We ran BEEF-vdW on rev-vdW-DF2 geometries on an ordered monolayer of the thiol C8H18S (R-SH → RS* + ½ H2, R = octyl) on bare Re(0001) substrate (3.81 molecules per nm², 1 per cell) (remark: this kind of calculation missed its lab check; such changes were mostly too negative) and found that its WF shift vs. uncoated substrate is -1.51 eV.

When an ordered monolayer of the carboxylic acid C12H22O2 (R-COOH → RCOO* + ½ H2, R = undec-10-enyl) on bare Al(111) (3.63 molecules per nm², 1 per cell) is calculated with rev-vdW-DF2 (remark: this kind of calculation missed its lab check; such changes were mostly too negative; a thicker slab binds a little more weakly), the WF shift vs. uncoated substrate is -1.29 eV.

When an ordered monolayer of the carboxylic acid C12H24O3 (R-COOH → RCOO* + ½ H2, R = 11-hydroxyundecyl) on bare Rh(111) substrate (4.6 molecules per nm², 2 per cell) is calculated with BEEF-vdW on rev-vdW-DF2 geometries (remark: this kind of calculation missed its lab check; such changes were mostly too negative), the WF shift vs. uncoated substrate is -1.96 eV.

We ran optB88-vdW on rev-vdW-DF2 geometries on an ordered monolayer of the amine C12H27N (R-NH2 → RNH2*, R = dodecyl) on bare θ-TaN(0001), ending in Ta (4.48 molecules per nm², 1 per cell) (remark: this kind of calculation missed its lab check; such changes were mostly too negative; noisy by about 0.05 eV) and found that its WF shift vs. uncoated substrate is -2.85 eV.

When an ordered monolayer of the alcohol C8H18O (R-OH → RO* + H*, R = octyl, H* on a surface anion) on clean GaN(10$\bar{1}$0) surface (4.06 molecules per nm², 2 per cell) is calculated with r2SCAN+rVV10 on rev-vdW-DF2 geometries (remark: this kind of calculation missed its lab check; such changes were mostly too negative), the work function change upon coating (vacuum level shift, no band bending) is -0.25 eV.

We ran BEEF-vdW on rev-vdW-DF2 geometries on an ordered monolayer of the phosphonic acid C4H11O3P (R-PO(OH)2 → RPO3H* + H*, R = butyl, H* on a surface anion) on adsorbate-free β-phase Ga$_2$O$_3$(010) (4.37 molecules per nm², 3 per cell) (remark: this kind of calculation missed its lab check; such changes were mostly too negative; protons moved, so the layer isn't quite the equation's product) and found that its work function change upon coating (vacuum level shift, no band bending) is -1.10 eV.

We ran rev-vdW-DF2 on an ordered monolayer of the phosphonic acid C8H19O3P (R-PO(OH)2 → RPO3H* + H*, R = octyl, H* on a surface anion) on uncoated rutile-phase GeO$_2$(110) (2.8 molecules per nm², 1 per cell) (remark: this kind of calculation missed its lab check; sensitive to the slab's thickness; such changes were mostly too negative) and found that its work function change upon coating (vacuum level shift, no band bending) is -2.38 eV.

We ran rev-vdW-DF2 on an ordered monolayer of the phosphonic acid C7H9O3P (R-PO(OH)2 → RPO3H* + H*, R = benzyl, H* on a surface anion) on clean TiO$_2$ anatase (101) (3.45 molecules per nm², 2 per cell) (remark: this kind of calculation missed its lab check; such changes were mostly too negative) and found that its work function change upon coating (vacuum level shift, no band bending) is -1.09 eV.

We ran optB88-vdW on rev-vdW-DF2 geometries on an ordered monolayer of C6H6O (R-OH → RO* + H*, R = phenyl, H* on a surface anion) on clean wurtzite ZnO(10$\bar{1}$0) slab (2.39 molecules per nm², 2 per cell) (remark: this kind of calculation missed its lab check; such changes were mostly too negative) and found that its work function change upon coating (vacuum level shift, no band bending) is -0.58 eV.

We ran rev-vdW-DF2 on an ordered monolayer of the amine C10H6F17N (R-NH2 → RNH2*, R = 1H,1H,2H,2H-perfluorodecyl) on bare Ag(111) substrate (2.78 molecules per nm², 1 per cell) (remark: this kind of calculation missed its lab check; such changes were mostly too negative) and found that its WF shift vs. uncoated substrate is -0.95 eV.

When an ordered monolayer of the alcohol C4H10O (R-OH → RO* + ½ H2, R = butyl) on bare Ir(111) substrate (5.24 molecules per nm², 1 per cell) is calculated with optB88-vdW on rev-vdW-DF2 geometries (remark: this kind of calculation missed its lab check; such changes were mostly too negative; noisy by about 0.05 eV), the WF shift vs. uncoated substrate is -1.25 eV.

We ran rev-vdW-DF2 on an ordered monolayer of the phosphonic acid C11H25O4P (R-PO(OH)2 → RPO3H* + H*, R = 11-hydroxyundecyl, H* on a surface anion) on adsorbate-free monoclinic ZrO$_2$($\bar{1}$11) surface (4.51 molecules per nm², 2 per cell) (remark: this kind of calculation missed its lab check; such changes were mostly too negative; a proton has passed between the heads, so the equation gives their average form) and found that its work function change upon coating (vacuum level shift, no band bending) is -0.82 eV.

When an ordered monolayer of the phosphonic acid C12H11O3P (R-PO(OH)2 → RPO3H* + ½ H2, R = biphenyl-4-yl) on clean RuAl(110) surface (3.19 molecules per nm², 2 per cell) is calculated with r2SCAN+rVV10 on rev-vdW-DF2 geometries (remark: this kind of calculation missed its lab check; r2SCAN+rVV10's magnetism here may be an artefact; such changes were mostly too negative), the WF shift vs. uncoated substrate is -1.75 eV.

When an ordered monolayer of C6H6O (R-OH → RO* + ½ H2, R = phenyl) on clean TiN(100) surface (4.48 molecules per nm², 2 per cell) is calculated with r2SCAN+rVV10 on rev-vdW-DF2 geometries (remark: this kind of calculation missed its lab check; such changes were mostly too negative), the WF shift vs. uncoated substrate is 1.01 eV.

We ran BEEF-vdW on rev-vdW-DF2 geometries on an ordered monolayer of the carboxylic acid C12H24O3 (R-COOH → RCOO* + ½ H2, R = 11-hydroxyundecyl) on bare Co(0001) substrate (5.44 molecules per nm², 2 per cell) (remark: this kind of calculation missed its lab check; such changes were mostly too negative) and found that its WF shift vs. uncoated substrate is -0.92 eV.

We ran optB88-vdW on rev-vdW-DF2 geometries on an ordered monolayer of the amine C18H39N (R-NH2 → RNH2*, R = octadecyl) on adsorbate-free β-phase Mo$_2$N(001) (5.54 molecules per nm², 1 per cell) (remark: this kind of calculation missed its lab check; r2SCAN+rVV10's magnetism here may be an artefact; such changes were mostly too negative; noisy by about 0.05 eV; its size may be too small, as electrons can leak through the layer) and found that its WF shift vs. uncoated substrate is -2.52 eV.